{"compound": "Rb3AuI2", "space_group": "I4/mmm", "method": "r²SCAN", "remark": "doubtful", "hole conductivity effective mass (directional harmonic mean) [m_0]": 2.062}